Calculated properties

When interstitial Ni in 3C-SiC in F-43m is calculated with DD-RSH-CAM (remark: a lower state may be missing; a further charge may be stable; this method missed its lab check), the highest stable charge is 2 e and the lowest stable charge is 0.00 e. We ran DD-RSH-CAM on the point defect Fe<sub>In</sub> in In<sub>3</sub>AlAs<sub>4</sub> in #215 (an ordered alloy) (remark: this method missed its lab check) and found that its highest stable charge is 0.00 e and its lowest stable charge is -1 e. We ran hybrid DFT (HSE06) on the point defect Ba<sub>In</sub> in indium gallium zinc oxide in #160 (remark: a further charge may be stable; not checked against measurements) and found that its highest stable charge is 0.00 e and its lowest stable charge is -1 e. When the point defect Ti<sub>C</sub> in carbon in #227 is calculated with hybrid DFT (HSE06) (remark: a charge may not be stable; this method missed its lab check), the highest stable charge is 1 e.